Q: What does SCAN+rVV10 give for stannite copper cadmium tin selenide (I$\bar{4}$2m, No. 121)?
A: The calculated energy gap between occupied and unoccupied states is 0.000 eV.

Q: What does PBEsol give for a lithium substitutional on cadmium in cadmium polonide (F$\bar{4}$3m, No. 216) (1/16 substitution)?
A: The calculated energy gap between occupied and unoccupied states is 0.000 eV.